Formula & Space group & System & Theory & Formation energy of ionized Cl with the Fermi level at the conduction band minimum [eV] \\
\hline
Bi4As2Se3 & P-3m1 & Cl on Se's site & derived from HSE06, and from a hydrogen-like model (on r2SCAN+rVV10's band mass), and from the study of a defect (r2SCAN+rVV10, against HSE06's band edges) & 0.15 \\